When the (110) surface of WSb2S (space group C2/m) (9.4 Å film) is calculated with HSE (remark: doubtful: it includes the strain energy of another functional's geometry), the surface energy σ is 0.92 J m-2.
When the Cd3 Mg2 S1 Te4(010) surface (space group No. 8) (t_film = 6.7 Å) is calculated with r²SCAN, the surface energy σ is 0.36 J m-2.